We ran r2SCAN+rVV10 on Pt5SiP (P4/mmm) and found that its V/N is 14.8 A^3/atom.